formula  space group  case  theory  remark  result  expt.
InBeMgLiTe4  I-4  -  r2SCAN+rVV10  -  elastic shear modulus 17 GPa; modulus of elasticity in tension 44 GPa  -
Mg3Sr3Te2O12  Ia-3d  -  r2SCAN+rVV10  -  computed band-gap energy 3.7 eV  -
Sc31AuSe32S16  C2/m  (010) surface plane  r2SCAN meta-GGA  -  surface energy γ 0.5 J/m^2  -
Ni16Nb6Ge3As4  R-3m  (11-20) surface plane, non-spin-polarized  r2SCAN meta-GGA  -  surface energy γ 1.9 J/m^2  -
TiFe2La2Ca2KSbO12  P-1  -  r2SCAN meta-GGA  -  elongation of the equilibrium morphology 1.08; Wulff shape flatness 6.9; surface area fraction of the dominant form on the equilibrium crystal shape 80 %; ⟨γ⟩_Wulff 0.31 J/m^2; formation energy ΔE_f for a 5 nm crystallite -2.694 eV per atom; sphericity (Wulff construction) 0.51  -
GaMo3Si5  P3221  -  r2SCAN meta-GGA  -  ΔE_f -0.4 eV per atom  -
Mg38TeSe31S6  P-6  (21-30) surface plane  r2SCAN meta-GGA  perhaps lowered by a distortion  surface energy γ 0.8 J/m^2  -
tetragonal Cr5Si3  -  -  r2SCAN meta-GGA  -  B_0 139 GPa  -
WBa2O3F4  Cc  -  r2SCAN+rVV10  -  net spin moment 0.0 μ_B/atom  -
AlGaCuRbS4  C2/c  -  r2SCAN meta-GGA  -  formation energy ΔE_cp relative to the most competing phases 2 meV/atom  -
Au2ZnO4  C2/m  -  HSEsol  -  computed smallest direct gap 2.72 eV; computed electronic band gap E_g with SOC included 2.58 eV; density 10.35 g/cc; formation energy ΔE_cp relative to the most competing phases -29 meV/atom  -
Sc2MgCu2  P4/mbm  -  r2SCAN meta-GGA  -  B_0 79 GPa  -
RbSbO3  R-3  -  r2SCAN+rVV10, with faces that a learned potential relaxed and DFT didn't  -  E_form of a 5 nm particle from MLFF-relaxed slabs not re-relaxed in DFT -1.733 eV per atom  -
HfCeO4  C2/c  -  r2SCAN meta-GGA  -  ΔE_f -3.7 eV per atom  -
Cu15Sc16  Fm-3m  non-spin-polarized  r2SCAN meta-GGA  -  density 5.16 g/cc; cohesive energy E_c 4.20 eV per atom; total DOS at the Fermi energy 0.644 per eV per atom  -
Bi4Pb3Te6  R-3m  -  r2SCAN+rVV10  -  density 8.20 g/cc; formation energy ΔE_cp relative to the most competing phases 8 meV/atom; cohesive energy E_c 2.96 eV per atom; total DOS at the Fermi energy 0.02 per eV per atom  -
Ba3SiTe5  P4/ncc  -  r2SCAN meta-GGA  -  net spin moment 0.0 μ_B/atom  -
Ni4PbCa9Li2Si8O32  P1  -  r2SCAN meta-GGA  -  elastic shear modulus 49 GPa; modulus of elasticity in tension 128 GPa  -
MgSr2SbO5F  Pc  -  r2SCAN meta-GGA  -  ΔE_f -2.8 eV per atom  -
Au2CuZr6  P-62m  -  r2SCAN meta-GGA  -  volume 21 Å³ per atom  -
Na26ScNb7O32  P1  -  r2SCAN meta-GGA  -  voltage to remove the most loosely bound sodium atom 1.33 V; effective volume of the most weakly bound Na atom 10.4 Å³; binding energy of the most easily removed Na atom 1.33 eV; change in total magnetic moment of the cell on removing one Na atom 1 Bohr magnetons; V_onset for Na extraction 1.33 V  -
half-Heusler MnNiSb  F-43m  -  r2SCAN meta-GGA  -  maximum on-site magnetic moment 3.88 Bohr magnetons; volume magnetization μ_0M 0.93 T; magnitude of the spin polarisation of the Fermi-level density of states 56 %; lowest energy among non-FM spin configurations, referenced to FM 162 meV per magnetic atom  ordered moment 3.85 μB (half-Heusler, for Mn, spin moment only, XMCD sum rules), saturation magnetisation 0.842 T (C1_b half-Heusler)
NbGaBa2O6  Fm-3m  -  HSE06 hybrid DFT  -  computed band-gap energy 4.8 eV  -
W5Ta2  C2/m  -  r2SCAN meta-GGA  -  net spin moment 0.0 μ_B/atom  -